| Crystal | Case | Functional | Remark | Result |
|---|---|---|---|---|
| Ru(0001) (clean surface) | C atom (in C3H9Si; bonded to 3 H and Si) of reacted SiMe3Cl (split into C3H9Si (on Ru) and Cl (on Ru)), coverage 0.99 × 10¹⁴ cm⁻² | RPBE ΔSCF on r2SCAN+rVV10 geometries | not checked against measurements; other products may be lower | core-level C 1s binding-energy shift (relative to C bonded to 3 H and Si in gaseous SiMe3Cl, after adding the adsorbate-free surface's work function) -1.65 eV |
| α-cristobalite SiO2(101) with 4.9 single silanols per nm² | C atom (in C4H12NOSi; bonded to 3 H and C; one of 2 alike) of the adsorbed product of the step O-SiH2(NEt2)* + N2O → O-SiH(NEt2)(OH)* + N2 (earlier: SiH2(NEt2)2 binds at O-H and loses NEt2 as HNEt2), coverage 0.61 per nm² | HSE06 ΔSCF on r2SCAN+rVV10 geometries | not checked against measurements; the product may have lower forms | core-level C 1s binding-energy shift (relative to C bonded to 3 H and C in gaseous SiH2(NEt2)2) 0.06 eV |